Relaxed structures from a DFT study of interstitial Cu at the Sb core of the 90° Shockley partial in GaSb (F-43m)

They can include metastable forms and reference structures, such as a clean host or a free molecule. Learned potentials proposed many of the starting structures, and made any amorphous part.

The defect in the dipole's cell (CuGa288Sb288), relaxed in r2SCAN:
577
Lattice="21.2393 -21.3152 0.0118 23.7565 21.3152 -0.032 0 0 17.3492" pbc="T T T"
Sb 22.12 -18.204 0.012
Ga 24.595 -17.302 0.012
Sb 16.961 -14.65 0.006
Sb 24.486 -14.644 0.007
Ga 19.471 -13.756 0.009
Ga 26.953 -13.707 0.002
Sb 11.874 -11.119 0.013
Sb 19.436 -11.094 0.007
Sb 26.921 -11.064 -0.001
Ga 21.946 -10.208 0.004
Sb 21.978 -7.549 0.007
Sb 29.434 -7.545 -0.006
Ga 16.976 -6.654 -0.001
Ga 24.484 -6.654 0.003
Ga 31.925 -6.676 0.008
Ga 9.308 -6.624 0.013
Sb 9.218 -3.956 0.016
Sb 17.099 -3.991 -0.005
Sb 24.598 -3.997 0.008
Sb 31.977 -4.026 0.016
Ga 4.16 -3.1 0.015
Ga 19.649 -3.115 0.002
Ga 27.103 -3.091 -0.003
Sb 19.995 -0.466 0.002
Sb 41.465 -0.473 -0.015
Sb 27.399 -0.442 -0.002
Ga 1.261 0.456 0.041
Ga 22.506 0.454 -0.01
Sb 38.33 3.034 -0.002
Sb 22.844 3.101 -0.001
Sb 30.394 3.089 -0.007
Sb 15.513 3.233 -0.001
Ga 33.003 3.881 0.044
Ga 25.368 4.008 0
Ga 40.828 4.006 -0.019
Ga 17.992 4.051 0
Sb 33.073 6.584 0.012
Sb 18.067 6.683 0
Sb 25.495 6.667 -0.002
Ga 35.606 7.493 -0.017
Ga 20.551 7.561 -0.006
Ga 28.015 7.552 0.003
Sb 20.578 10.208 -0.005
Sb 28.061 10.216 -0.004
Ga 15.613 11.048 0.011
Ga 23.065 11.106 -0.011
Ga 30.58 11.097 0.004
Sb 15.594 13.684 0.041
Sb 23.032 13.762 -0.016
Sb 30.559 13.768 -0.01
Ga 18.072 14.559 -0.02
Ga 25.523 14.657 -0.016
Sb 25.421 17.315 -0.022
Ga 20.429 18.173 -0.016
Sb 3.795 -0.442 0.101
Ga 8.602 0.436 0.077
Ga 34.49 -3.281 0.153
Ga 14.943 0.674 0.339
Sb 35.015 -0.714 0.718
Ga 12.655 0.665 1.339
Sb 37.651 -0.688 1.939
Sb 13.228 -3.865 2.003
Sb 11.871 3.156 2.024
Sb 30.625 -11.089 2.142
Ga 13.173 -6.556 2.092
Ga 15.854 -3.05 2.143
Sb 31.039 -0.472 2.105
Ga 7.03 4.062 2.121
Ga 14.283 4.148 2.131
Sb 36.872 6.555 2.148
Ga 9.415 7.598 2.097
Sb 21.674 17.281 2.15
Ga 24.14 18.193 2.148
Sb 18.383 -18.197 2.174
Ga 20.873 -17.292 2.18
Sb 20.746 -14.64 2.175
Sb 28.186 -14.614 2.152
Ga 15.644 -13.807 2.176
Ga 23.239 -13.752 2.172
Sb 15.644 -11.116 2.168
Sb 23.198 -11.096 2.17
Ga 33.126 -10.277 2.154
Ga 10.62 -10.173 2.185
Ga 18.167 -10.215 2.179
Ga 25.687 -10.195 2.171
Sb 33.115 -7.652 2.157
Sb 10.636 -7.472 2.175
Sb 18.206 -7.541 2.186
Sb 25.715 -7.544 2.169
Ga 20.733 -6.663 2.179
Ga 28.21 -6.66 2.16
Sb 5.465 -3.965 2.192
Sb 20.855 -3.999 2.188
Sb 28.3 -4.005 2.162
Ga 38.027 -3.3 2.164
Ga 23.38 -3.097 2.175
Ga 30.795 -3.133 2.183
Ga 7.973 -3.021 2.228
Sb 16.402 -0.432 2.244
Sb 23.662 -0.442 2.187
Ga 18.894 0.44 2.205
Ga 26.186 0.472 2.154
Ga 42.571 0.476 2.167
Sb 4.594 3.106 2.17
Sb 19.143 3.095 2.17
Sb 26.604 3.113 2.171
Ga 36.918 3.843 2.157
Ga 21.638 3.997 2.171
Ga 29.172 3.99 2.179
Sb 21.761 6.653 2.165
Sb 29.276 6.659 2.173
Sb 14.347 6.76 2.165
Ga 31.827 7.503 2.193
Ga 16.846 7.556 2.168
Ga 24.258 7.561 2.166
Sb 16.857 10.188 2.175
Sb 24.306 10.221 2.162
Sb 31.863 10.199 2.171
Ga 19.336 11.077 2.165
Ga 26.81 11.118 2.162
Sb 19.305 13.722 2.164
Sb 26.793 13.782 2.157
Ga 21.778 14.629 2.157
Ga 29.302 14.684 2.162
Sb 23.821 20.854 2.169
Ga 35.6 -6.834 2.256
Sb 35.58 -4.208 2.341
Ga 5.098 0.463 2.253
Sb 34.26 3.009 2.256
Sb 7.685 -0.355 2.415
Ga 33.499 0.452 2.551
Sb 12.665 -0.379 3.869
Ga 12.078 -2.977 4.225
Sb 41.263 -0.469 4.248
Ga 38.696 0.444 4.193
Ga 10.67 4.111 4.224
Sb 22.125 -18.201 4.349
Sb 16.964 -14.655 4.339
Sb 24.476 -14.651 4.342
Ga 19.475 -13.763 4.342
Ga 26.955 -13.761 4.336
Sb 11.878 -11.113 4.348
Sb 19.442 -11.101 4.341
Sb 26.903 -11.115 4.335
Ga 14.389 -10.166 4.327
Ga 21.95 -10.215 4.339
Ga 29.386 -10.245 4.319
Sb 21.987 -7.555 4.34
Sb 29.38 -7.613 4.328
Sb 14.409 -7.471 4.301
Ga 31.881 -6.84 4.327
Ga 24.489 -6.654 4.337
Sb 31.875 -4.224 4.322
Sb 24.606 -3.998 4.336
Ga 27.11 -3.1 4.33
Sb 27.371 -0.445 4.322
Ga 29.873 0.437 4.269
Ga 1.272 0.464 4.343
Sb 15.43 3.102 4.277
Sb 22.851 3.104 4.343
Sb 38.317 3.084 4.307
Sb 8.201 3.23 4.324
Ga 17.919 3.975 4.331
Ga 25.374 4.015 4.337
Ga 40.837 4 4.303
Sb 18.036 6.627 4.332
Sb 10.651 6.74 4.252
Sb 25.506 6.678 4.334
Ga 20.523 7.526 4.332
Ga 35.62 7.5 4.328
Ga 13.126 7.602 4.334
Ga 28.027 7.575 4.333
Sb 13.117 10.225 4.335
Sb 20.565 10.179 4.329
Sb 28.085 10.246 4.329
Ga 23.051 11.089 4.331
Ga 30.61 11.148 4.329
Sb 23.023 13.746 4.326
Sb 30.624 13.836 4.323
Ga 18.066 14.583 4.34
Ga 25.512 14.643 4.323
Sb 25.401 17.3 4.318
Ga 20.427 18.192 4.309
Ga 24.601 -17.3 4.35
Ga 16.954 -6.613 4.353
Ga 9.392 -6.504 4.353
Sb 39.238 -4.087 4.358
Sb 17.04 -3.94 4.365
Sb 9.418 -3.792 4.357
Ga 4.13 -3.114 4.35
Ga 19.612 -3.091 4.355
Sb 3.777 -0.453 4.357
Sb 19.957 -0.442 4.438
Ga 15.147 0.429 4.393
Ga 22.495 0.455 4.389
Sb 30.417 3.064 4.357
Ga 33.041 3.896 4.44
Sb 33.08 6.593 4.39
Ga 15.625 11.019 4.355
Sb 15.614 13.643 4.386
Ga 34.296 -3.298 4.493
Ga 8.795 0.665 4.685
Sb 33.787 -0.702 4.988
Ga 11.075 0.653 5.694
Sb 31.169 -0.659 6.291
Sb 37.691 -0.507 6.405
Ga 42.5 0.452 6.433
Sb 11.818 3.144 6.373
Ga 9.424 7.582 6.441
Sb 18.356 -18.209 6.511
Ga 20.853 -17.308 6.516
Sb 20.733 -14.651 6.516
Sb 28.183 -14.606 6.521
Ga 23.229 -13.765 6.514
Ga 15.697 -13.749 6.507
Sb 15.671 -11.077 6.492
Sb 23.186 -11.108 6.512
Sb 30.628 -11.097 6.486
Ga 10.622 -10.173 6.518
Ga 18.191 -10.199 6.508
Ga 25.676 -10.214 6.502
Ga 33.117 -10.246 6.517
Sb 25.697 -7.564 6.507
Sb 33.109 -7.621 6.523
Sb 10.635 -7.476 6.52
Sb 18.229 -7.536 6.504
Ga 35.603 -6.813 6.55
Ga 20.753 -6.659 6.508
Ga 28.192 -6.7 6.502
Ga 13.169 -6.558 6.491
Sb 28.254 -4.056 6.505
Sb 5.44 -3.999 6.508
Sb 20.877 -4 6.506
Sb 13.216 -3.865 6.48
Ga 30.747 -3.261 6.479
Ga 37.966 -3.173 6.49
Ga 23.404 -3.099 6.509
Ga 7.936 -3.05 6.506
Sb 23.743 -0.45 6.526
Ga 26.254 0.476 6.514
Sb 4.592 3.12 6.51
Sb 19.113 3.088 6.51
Sb 26.607 3.123 6.507
Ga 14.301 4.009 6.464
Ga 21.622 3.986 6.504
Ga 29.159 4.005 6.498
Ga 37.032 3.978 6.512
Ga 7.04 4.074 6.52
Sb 21.752 6.647 6.503
Sb 36.945 6.649 6.493
Sb 14.325 6.659 6.485
Sb 29.273 6.672 6.503
Ga 16.82 7.507 6.501
Ga 24.253 7.55 6.5
Ga 31.809 7.55 6.524
Sb 16.853 10.143 6.513
Sb 24.302 10.21 6.498
Sb 31.856 10.23 6.505
Ga 19.331 11.051 6.498
Ga 26.806 11.104 6.496
Sb 19.311 13.698 6.493
Sb 26.782 13.765 6.491
Ga 21.773 14.64 6.49
Ga 29.288 14.655 6.487
Sb 21.673 17.299 6.483
Ga 24.143 18.208 6.485
Sb 23.813 20.87 6.469
Sb 35.572 -4.185 6.598
Ga 15.807 -3.01 6.558
Sb 7.349 -0.432 6.613
Ga 18.652 0.448 6.594
Ga 4.875 0.46 6.559
Sb 34.51 3.055 6.594
Sb 16.054 -0.348 6.743
Ga 35.247 0.476 6.828
Sb 11.072 -0.411 8.203
Sb 14.445 -7.519 8.639
Sb 39.219 -4.097 8.637
Ga 11.719 -3.006 8.553
Sb 41.38 -0.47 8.634
Sb 27.549 -0.449 8.615
Ga 38.874 0.403 8.572
Ga 30.144 0.45 8.601
Sb 30.463 3.098 8.635
Ga 10.684 4.093 8.56
Sb 10.642 6.721 8.61
Ga 18.062 14.576 8.646
Ga 20.415 18.183 8.648
Sb 22.116 -18.205 8.688
Ga 24.592 -17.304 8.687
Sb 16.965 -14.646 8.682
Sb 24.483 -14.647 8.683
Ga 19.474 -13.753 8.687
Ga 26.949 -13.712 8.678
Sb 11.88 -11.101 8.69
Sb 19.44 -11.089 8.684
Sb 26.916 -11.07 8.675
Ga 14.403 -10.198 8.666
Ga 21.95 -10.205 8.682
Ga 29.408 -10.201 8.655
Sb 29.426 -7.557 8.671
Sb 21.986 -7.544 8.684
Ga 24.494 -6.651 8.681
Ga 31.919 -6.699 8.69
Ga 9.31 -6.624 8.69
Ga 16.982 -6.648 8.676
Sb 31.965 -4.053 8.684
Sb 9.22 -3.956 8.693
Sb 17.104 -3.986 8.672
Sb 24.614 -3.99 8.683
Ga 4.161 -3.1 8.69
Ga 19.655 -3.11 8.681
Ga 27.127 -3.091 8.679
Sb 20.002 -0.462 8.68
Ga 1.253 0.455 8.703
Ga 22.517 0.453 8.67
Sb 38.339 3.043 8.665
Sb 8.264 3.114 8.659
Sb 22.845 3.102 8.673
Sb 15.511 3.235 8.676
Ga 33.064 3.922 8.704
Ga 25.368 4.011 8.672
Ga 40.832 4.006 8.66
Ga 17.989 4.053 8.678
Sb 33.09 6.612 8.674
Sb 18.064 6.685 8.679
Sb 25.495 6.669 8.672
Ga 35.624 7.517 8.661
Ga 13.126 7.567 8.651
Ga 20.548 7.563 8.672
Ga 28.016 7.553 8.671
Sb 13.118 10.196 8.661
Sb 20.578 10.209 8.673
Sb 28.062 10.217 8.669
Ga 15.619 11.015 8.674
Ga 23.063 11.11 8.665
Ga 30.58 11.1 8.679
Sb 15.605 13.641 8.691
Sb 23.032 13.765 8.66
Sb 30.56 13.77 8.666
Ga 25.523 14.659 8.66
Sb 25.422 17.317 8.653
Ga 34.472 -3.28 8.809
Sb 3.79 -0.443 8.77
Ga 8.605 0.436 8.754
Ga 14.938 0.675 9.017
Sb 34.95 -0.685 9.198
Ga 12.653 0.666 10.019
Sb 37.581 -0.668 10.615
Sb 13.228 -3.865 10.679
Sb 11.869 3.157 10.701
Sb 28.185 -14.613 10.829
Ga 23.239 -13.751 10.849
Sb 15.647 -11.115 10.844
Sb 23.2 -11.095 10.847
Sb 30.621 -11.087 10.823
Ga 33.116 -10.263 10.841
Ga 25.69 -10.192 10.849
Sb 25.723 -7.54 10.849
Ga 28.218 -6.653 10.841
Ga 13.174 -6.556 10.77
Sb 28.318 -3.998 10.847
Ga 37.996 -3.281 10.818
Ga 15.854 -3.05 10.818
Sb 23.723 -0.442 10.836
Ga 26.278 0.46 10.791
Ga 42.549 0.468 10.801
Sb 4.593 3.106 10.845
Sb 19.143 3.098 10.847
Sb 26.622 3.109 10.826
Ga 36.916 3.841 10.82
Ga 21.638 3.998 10.845
Ga 29.188 3.976 10.828
Ga 7.029 4.063 10.797
Ga 14.282 4.149 10.808
Sb 29.284 6.649 10.83
Sb 36.876 6.554 10.823
Sb 21.761 6.654 10.84
Sb 14.347 6.76 10.843
Ga 9.413 7.6 10.775
Ga 16.845 7.559 10.848
Ga 24.259 7.561 10.84
Sb 24.306 10.222 10.836
Sb 31.864 10.201 10.844
Ga 19.332 11.085 10.838
Ga 26.81 11.118 10.836
Sb 19.297 13.731 10.83
Sb 26.792 13.782 10.832
Ga 21.771 14.635 10.828
Ga 29.301 14.683 10.838
Sb 21.665 17.287 10.815
Ga 24.133 18.195 10.816
Sb 23.805 20.855 10.823
Sb 18.378 -18.2 10.851
Ga 20.867 -17.293 10.857
Sb 20.745 -14.64 10.852
Ga 15.646 -13.806 10.851
Ga 10.622 -10.174 10.866
Ga 18.17 -10.212 10.855
Sb 33.106 -7.636 10.852
Sb 10.637 -7.473 10.854
Sb 18.211 -7.538 10.862
Ga 35.611 -6.88 10.887
Ga 20.74 -6.659 10.855
Sb 5.464 -3.965 10.868
Sb 20.868 -3.995 10.863
Ga 23.398 -3.093 10.852
Ga 30.819 -3.13 10.861
Ga 7.971 -3.021 10.904
Sb 31.109 -0.476 10.865
Sb 16.401 -0.432 10.918
Ga 18.892 0.443 10.878
Ga 5.093 0.463 10.924
Sb 34.268 3.007 10.903
Ga 31.831 7.505 10.86
Sb 16.855 10.19 10.856
Sb 35.589 -4.279 10.953
Sb 7.681 -0.355 11.089
Ga 33.574 0.428 11.147
Sb 12.665 -0.38 12.546
Ga 38.748 0.424 12.805
Ga 12.077 -2.978 12.9
Sb 41.316 -0.459 12.929
Ga 10.67 4.114 12.9
Sb 10.652 6.744 12.928
Sb 22.126 -18.198 13.023
Ga 24.602 -17.295 13.025
Sb 16.957 -14.668 13.015
Sb 24.483 -14.643 13.018
Ga 19.468 -13.767 13.019
Ga 26.961 -13.745 13.012
Sb 11.878 -11.127 13.027
Sb 19.441 -11.105 13.017
Sb 26.918 -11.095 13.012
Ga 14.386 -10.174 13.003
Ga 21.95 -10.215 13.016
Ga 29.401 -10.207 12.997
Sb 21.99 -7.555 13.016
Sb 29.414 -7.566 13.011
Sb 14.408 -7.477 12.977
Ga 24.494 -6.65 13.015
Ga 31.905 -6.724 13.019
Ga 16.953 -6.616 13.027
Ga 9.391 -6.505 13.03
Sb 31.936 -4.09 13.034
Sb 39.232 -4.072 13.01
Sb 24.621 -3.995 13.015
Sb 17.042 -3.941 13.038
Sb 9.416 -3.792 13.032
Ga 4.124 -3.114 13.023
Ga 19.615 -3.091 13.025
Ga 27.129 -3.095 13.021
Sb 34.991 -0.701 13.05
Sb 3.768 -0.453 13.026
Sb 27.394 -0.445 12.995
Ga 29.899 0.439 13.034
Ga 1.261 0.464 13.002
Ga 22.518 0.451 13.035
Sb 15.431 3.101 12.952
Sb 22.859 3.102 13.008
Sb 30.396 3.074 13.023
Sb 38.295 3.055 12.977
Sb 8.201 3.232 12.999
Ga 17.919 3.98 13.008
Ga 25.385 4.005 13.001
Ga 40.816 3.986 12.982
Sb 18.035 6.634 13.012
Sb 25.51 6.671 13.001
Ga 20.524 7.529 13.006
Ga 35.617 7.481 13.006
Ga 13.126 7.609 13.01
Ga 28.033 7.565 12.997
Sb 13.119 10.233 13.012
Sb 20.563 10.182 13.001
Sb 28.086 10.238 12.998
Ga 15.624 11.038 13.034
Ga 23.049 11.092 13.004
Ga 30.61 11.142 13.005
Sb 23.018 13.749 12.998
Sb 30.623 13.832 12.998
Ga 18.062 14.597 13.005
Ga 25.508 14.644 12.996
Sb 25.395 17.301 12.989
Ga 20.429 18.201 12.978
Ga 34.396 -3.241 13.073
Sb 19.972 -0.443 13.098
Ga 15.147 0.429 13.067
Ga 33.003 3.893 13.066
Sb 33.074 6.591 13.06
Sb 15.608 13.663 13.059
Ga 8.792 0.666 13.36
Ga 11.073 0.654 14.368
Cu 33.388 0.499 14.667
Sb 11.818 3.144 15.047
Sb 37.919 -0.523 15.122
Ga 42.539 0.456 15.113
Ga 14.303 4.009 15.137
Ga 9.427 7.592 15.115
Sb 18.356 -18.21 15.186
Ga 20.853 -17.306 15.191
Sb 20.738 -14.648 15.19
Sb 28.187 -14.6 15.195
Ga 15.661 -13.794 15.181
Ga 23.234 -13.757 15.189
Sb 15.653 -11.11 15.167
Sb 23.196 -11.099 15.187
Sb 30.635 -11.084 15.159
Ga 10.62 -10.18 15.192
Ga 18.175 -10.218 15.181
Ga 25.687 -10.193 15.177
Ga 33.121 -10.222 15.187
Sb 18.219 -7.55 15.177
Sb 33.12 -7.592 15.194
Sb 10.634 -7.48 15.194
Sb 25.718 -7.54 15.184
Ga 35.611 -6.77 15.235
Ga 20.744 -6.667 15.181
Ga 13.167 -6.561 15.165
Ga 28.214 -6.648 15.179
Sb 5.436 -4 15.181
Sb 20.871 -4.007 15.177
Sb 28.321 -3.997 15.193
Sb 13.216 -3.868 15.154
Ga 37.999 -3.201 15.18
Ga 23.397 -3.104 15.18
Ga 30.807 -3.082 15.186
Ga 7.932 -3.049 15.18
Ga 15.807 -3.011 15.229
Sb 23.724 -0.453 15.19
Sb 31.155 -0.465 15.155
Ga 4.867 0.461 15.23
Ga 26.228 0.473 15.173
Sb 4.594 3.123 15.184
Sb 19.119 3.087 15.181
Sb 26.602 3.118 15.18
Ga 36.945 3.861 15.177
Ga 21.629 3.983 15.173
Ga 29.151 4.013 15.178
Ga 7.042 4.079 15.194
Sb 21.755 6.645 15.174
Sb 36.905 6.567 15.173
Sb 14.328 6.659 15.157
Sb 29.267 6.675 15.178
Ga 16.817 7.522 15.18
Ga 24.258 7.545 15.17
Ga 31.807 7.537 15.205
Sb 16.847 10.162 15.197
Sb 24.302 10.206 15.169
Sb 31.856 10.22 15.182
Ga 19.33 11.056 15.17
Ga 26.807 11.098 15.168
Sb 19.307 13.701 15.161
Sb 26.78 13.761 15.163
Ga 21.771 14.639 15.165
Ga 29.286 14.654 15.161
Sb 21.669 17.298 15.154
Ga 24.141 18.206 15.16
Sb 23.839 20.871 15.151
Sb 35.575 -4.141 15.255
Sb 7.344 -0.431 15.285
Ga 18.663 0.446 15.258
Sb 34.358 2.937 15.265
Sb 16.062 -0.35 15.413
Ga 35.493 0.312 15.633
Sb 11.07 -0.411 16.876
Ga 11.718 -3.007 17.225
Ga 10.685 4.094 17.232
Ga 14.395 -10.209 17.338
Ga 29.413 -10.19 17.327
Sb 14.44 -7.528 17.311
Sb 39.236 -4.12 17.327
Ga 38.997 0.432 17.31
Ga 29.915 0.462 17.26
Sb 8.265 3.115 17.332
Sb 10.644 6.723 17.282
Ga 13.13 7.567 17.319
Sb 13.123 10.196 17.324
